DFT results

| Compound | Space group | Theory | Remark | Formation energy [eV per atom] |
|---|---|---|---|---|
| KAgBr$_2$ | P4/nmm | PBEsol+D3(BJ) | - | -1.15 |
| HfZrSn$_2$Se$_8$ | I$\bar{4}$m2 | PBEsol | - | -0.65 |
| Ca$_2$GaSi | Amm2 | PBEsol | - | -0.55 |
| PbSn5Te6 | C2/m | MACE-MPA-0 (machine-learned potential) | - | -0.33 |
| Y$_2$AlInI$_8$ | P$\bar{1}$ | SCAN | doubtful: it includes the strain energy of another functional's geometry | -1.28 |
| LaCoGa5 | P4/mmm | LDA | - | -0.47 |
| Ca$_2$GaSi$_3$ | Pmm2 | r²SCAN | - | -0.44 |
| Cd2HgS3 | P63mc | r2SCAN+D4 | - | -0.66 |
| Mg2CdC3N6 | C2/m | LDA | - | -0.57 |
| La2PSe | P4/mmm | optPBE-vdW | - | -1.90 |
| Cd2AgZn | P4mm | HSE06 | doubtful: it includes the strain energy of another functional's geometry | 0.00 |
| AuGeP | R3m | PBEsol | - | 0.20 |
| Ca$_4$SOF$_4$ | C2/m | MS1 | doubtful: it includes the strain energy of another functional's geometry | -3.35 |
| SrCuGa | P4/nmm | MACE-MPA-0 (machine-learned potential) | - | -0.31 |
| Sc$_3$In$_3$AlN$_7$ | R3m | PET-OMAD-S (machine-learned potential) | - | -0.96 |
| Ni$_2$In | Fd$\bar{3}$m | RPA@r2SCAN | - | -0.04 |
| NaRhS$_2$ | R$\bar{3}$m | TM | - | -0.83 |
| GaAl$_3$P$_3$Sb | R3m | HSE06 | - | -0.52 |
| Y$_6$Ru$_4$AgAu | I4/mmm | PBEsol | - | -0.42 |
| Na2Li4PSb | Pmm2 | PBEsol+D4 | doubtful: it relaxed to a cell whose proportions differ from the given one's by over 8% | -0.51 |
| InGaY$_4$As$_6$ | Cm | r²SCAN | doubtful | -1.03 |
| Ga$_5$N$_4$Sb | R3m | HSE06 | - | -0.33 |
| Ti$_2$CO | P$\bar{3}$m1 | r²SCAN | - | -1.85 |
| PdNi$_4$Zn$_5$ | P4/mmm | HSE06 | doubtful: it includes the strain energy of another functional's geometry | -0.34 |
| InGa$_6$Sb$_7$ | R3m | r2SCAN+D3(BJ)-ATM | - | -0.20 |
| HfZr$_4$TiN$_6$ | P4mm | r2SCAN+D3(BJ)-ATM | - | -1.97 |
| BeCd3S2Se2 | R3m | PET-OMAD-S (machine-learned potential) | - | -0.61 |
| Pb$_3$Sn$_2$S$_3$Se$_2$ | R3m | r²SCAN | - | -0.57 |
| NiAg$_8$ | I4/mmm | PBEsol | - | 0.08 |
| Hf2RuSi2 | Immm | SevenNet-0 (machine-learned potential) | - | -0.85 |
| Zr$_2$TaIr | P4$_2$/mmc | vdW-DF-cx | doubtful: it includes the strain energy of another functional's geometry | -0.44 |
| Ca$_2$CuNiGe$_2$ | P$\bar{4}$m2 | MS-B86bl | - | -0.47 |